{"compound": "KLaSn2Te2O12", "space_group": "P312", "system": "temperature: 300", "method": "r2SCAN", "lattice thermal conductivity in its best direction at 300 K by the Boltzmann equation in r2SCAN [W/(m K)]": 5.53, "mean lattice thermal conductivity with one isotope of each element at 300 K by the Boltzmann equation in r2SCAN [W/(m K)]": 4.03, "share of the heat-carrying phonons' scattering that is by four-phonon collisions at 300 K by the Boltzmann equation in r2SCAN [%]": 5.3, "free path beyond which half of the heat is carried at 300 K by the Boltzmann equation in r2SCAN [nm]": 22.4, "lattice thermal conductivity along a at 300 K by the Boltzmann equation in r2SCAN [W/(m K)]": 5.53, "lattice thermal conductivity along b at 300 K by the Boltzmann equation in r2SCAN [W/(m K)]": 5.53}